First-principles data

formula, space group, method, result
Ba2YbAg5S6, C2/m, r²SCAN, 4d-projected electron count per Ag site in the occupied bands 9.8; occupied Ag 4d band center relative to the Fermi level -3.53 eV; 5p-projected electron count per Ba site in the occupied bands 6.0; occupied Ba 5p band center relative to the Fermi level -12.51 eV; 5d-projected electron count per Yb site in the occupied bands 1.9; 4f-projected electron count per Yb site in the occupied bands 13.3
Bi2CuPtO6, P2_1/c, r²SCAN+U, 6s-projected electron count per Bi site in the occupied bands 1.8; DOS-weighted average of E − E_VBM over occupied Bi 6s states -8.93 eV; 6p-projected electron count per Bi site in the occupied bands 1.3; DOS-weighted average of E − E_VBM over occupied Bi 6p states -4.15 eV; 3d-projected electron count per Cu site in the occupied bands 9.2; DOS-weighted average of E − E_VBM over occupied Cu 3d states -4.07 eV
Rh3In2Se2, R-3m, r²SCAN, 4p-projected electron count per Se site in the occupied bands 4.2; occupied Se 4p band center relative to the Fermi level -4.11 eV
NiPtSnO6, P42nm, r²SCAN+U, 5p-projected electron count per Sn site in the occupied bands 0.8; occupied Sn 5p band center relative to the Fermi level -4.61 eV; 2p-projected electron count per O site in the occupied bands 4.9; occupied O 2p band center relative to the Fermi level -3.22 eV
La2Ag5Al3, P-4m2, r²SCAN, 3p-projected electron count per Al site in the occupied bands 2.3; occupied Al 3p band center relative to the Fermi level -2.75 eV
Mg16Al12Ge, R3m, r²SCAN, 3p-projected electron count per Al site in the occupied bands 3.0; occupied Al 3p band center relative to the Fermi level -3.32 eV; 4s-projected electron count per Ge site in the occupied bands 1.7; occupied Ge 4s band center relative to the Fermi level -7.73 eV; 4p-projected electron count per Ge site in the occupied bands 3.0; occupied Ge 4p band center relative to the Fermi level -3.36 eV
Gd2Ru3Ge5, Ibam, r²SCAN, 5d-projected electron count per Gd site in the occupied bands 2.2; occupied Gd 5d band center relative to the Fermi level -2.92 eV; 4f-projected electron count per Gd site in the occupied bands 7.1; occupied Gd 4f band center relative to the Fermi level -5.34 eV; 4d-projected electron count per Ru site in the occupied bands 7.5; occupied Ru 4d band center relative to the Fermi level -2.53 eV
NbNiZn2, P4/mmm, r²SCAN, 4d-projected electron count per Nb site in the occupied bands 4.7; occupied Nb 4d band center relative to the Fermi level -1.98 eV; 3d-projected electron count per Ni site in the occupied bands 9.0; occupied Ni 3d band center relative to the Fermi level -1.72 eV; 3d-projected electron count per Zn site in the occupied bands 9.9; occupied Zn 3d band center relative to the Fermi level -7.27 eV